First-principles data

Crystal  Space group  Theory  Phonon energy below which half of the resistivity at 77 K lies [meV]
Nb4Mo3Ru  Pmmm  r²SCAN  21
Cu8Si  I4/mmm  r²SCAN  15
Mo2Si  I4/mcm  r²SCAN  18
Hf4C3N  No. 221  PBEsol + SOC  17
LaIrGe  No. 109  r²SCAN  8.3
ScNbB4  Immm  r²SCAN  27
Heusler AgAuZn2  -  PBEsol + SOC  6.2
L21 DyAg2In  -  r²SCAN  6.0
Ca3LaMg8  No. 160  r²SCAN  12
LaRhIr  Imma  r²SCAN  11
Y2PS  R-3m  r²SCAN  18
W2C  No. 60  PBEsol + SOC  14